DFT results

A boron self-interstitial in CaB4S7 [Pmn2_1] was studied in r2SCAN with HSE06 band edges (remark: further charges may be stable), where its no. of unpaired electrons for defect charge -3 equals 0.00.

Within r2SCAN with HSE06 band edges, yttrium on the barium site in BaY4Si5O17 [P2_1/m] is found to have a no. of unpaired electrons for defect charge -1 of 2.

Interstitial Ca in Ca2SnO4 [Imma] was studied in r2SCAN with HSE06 band edges (remark: further charges may be stable), where its no. of unpaired electrons for defect charge +2 equals 0.00 and its no. of unpaired electrons for defect charge +1 equals 1.

A titanium vacancy defect in Ti3W(PO4)6 [R3] (Wyckoff position 3a (0, 0, 0.22)) was studied in r2SCAN with HSE06 band edges, where its no. of unpaired electrons for defect charge +4 equals 2.

C on O's site in Pb(OH)I [Pnma] was studied in r2SCAN with HSE06 band edges, where its no. of unpaired electrons for defect charge 0 equals 0.00.

Hafnium-site manganese in ordered Hf0.75Zr0.25O2 [P-1] (2i site at (0.22, 0.21, 0.98)) was studied in r2SCAN with HSE06 band edges (remark: further charges may be stable), where its no. of unpaired electrons for defect charge +3 equals 0.00.

A tantalum self-interstitial in Bi7Ta3O18 [P1] was studied in r2SCAN with HSE06 band edges, where its no. of unpaired electrons for defect charge +5 equals 0.00, its no. of unpaired electrons for defect charge +3 equals 0.00 and its no. of unpaired electrons for defect charge +1 equals 0.00.

W on Lu's site in Lu6WO12 [R-3] was studied in r2SCAN with HSE06 band edges (remark: further charges may be stable), where its no. of unpaired electrons for defect charge +1 equals 2.

Fluorine-site sulfur in MgAu2F8 [P2_1/c] (Wyckoff position 4e at (0.43, 0.7, 0.28)) was studied in r2SCAN with HSE06 band edges, where its no. of unpaired electrons for defect charge +2 equals 1.

Vanadium-site silicon in brannerite-type zinc metavanadate [C2/m] was studied in r2SCAN with HSE06 band edges, where its no. of unpaired electrons for defect charge +1 equals 0.00.

The hydrogen interstitial in orthorhombic MgB12C2 was studied in r2SCAN with HSE06 band edges, where its no. of unpaired electrons for defect charge +1 equals 0.00, its no. of unpaired electrons for defect charge 0 equals 1 and its no. of unpaired electrons for defect charge -1 equals 0.00.

A tin vacancy defect in Ca2Al2Sn2O9 [Pbcn] was studied in r2SCAN with HSE06 band edges, where its no. of unpaired electrons for defect charge +4 equals 2.

A boron self-interstitial in Tl3BS3 [P2_1/m] was studied in r2SCAN with HSE06 band edges (remark: further charges may be stable), where its no. of unpaired electrons for defect charge +1 equals 0.00.

Within r2SCAN with HSE06 band edges, gallium-site manganese in lutetium gallium garnet [Ia-3d] (24d: 0.38, 0, 0.25) is found to have a no. of unpaired electrons for defect charge +4 of 0.00.

Within r2SCAN with HSE06 band edges, niobium-site tungsten in strontium metaniobate [P2_1/c] (Wyckoff position 4e at (0.01, 0.53, 0.14)) is found to have a no. of unpaired electrons for defect charge -1 of 2.

Within r2SCAN with HSE06 band edges, oxygen on the fluorine site in LiHo3Ge2O8F2 [C2/c] is found to have a no. of unpaired electrons for defect charge +1 of 0.00, a no. of unpaired electrons for defect charge 0 of 1 and a no. of unpaired electrons for defect charge -1 of 0.00.

Within r2SCAN with HSE06 band edges, O vacancy in CaV2O6 [C2/m] (site 4i at 0.09 0 0.73) (remark: further charges may be stable) is found to have a no. of unpaired electrons for defect charge 0 of 2.

Within r2SCAN with HSE06 band edges, a magnesium vacancy defect in CaMg3SiN4 [I4_1/a] (frac. coords [0.02, 0.09, 0.06], Wyckoff symbol 16f) is found to have a no. of unpaired electrons for defect charge +2 of 2.

Within r2SCAN with HSE06 band edges, O on F's site in Sr3B6O11F2 [P21] (site 2a at 0.34 0.44 0.9) is found to have a no. of unpaired electrons for defect charge +2 of 1.

Within r2SCAN with HSE06 band edges, oxygen-site nitrogen in calcium stannate [R-3] is found to have a no. of unpaired electrons for defect charge +2 of 1, a no. of unpaired electrons for defect charge +1 of 0.00, a no. of unpaired electrons for defect charge 0 of 1 and a no. of unpaired electrons for defect charge -1 of 0.00.